We ran rev-vdW-DF2 on c-[C(C(CH2)2)CHCHC(CH3)CHCH]* + O* → c-[C(C(CH2)2)CCHC(CH3)CHCH]* + OH* on Ru(10-15) (remark: this method missed its lab check) and found that its Ea relative to separately adsorbed reactants is 1.70 eV.
When the reaction MoCp2* + O* → Mo(Cp)* + cyclo[CH(O)CHCHCHCH]* on Mo(321) is calculated with RPBE//rev-vdW-DF2 (remark: the barrier may be far too high, as the path may not begin at the reactant's lowest pose; only an estimate, as no saddle converged), the Ea relative to separately adsorbed reactants is 2.83 eV.